First-principles data

* Ru: the Ru(0001) surface with 1 Cu, 1 O and 1 H added, structure c6e89b: PBEsol energy relative to the starting structure -1.66 eV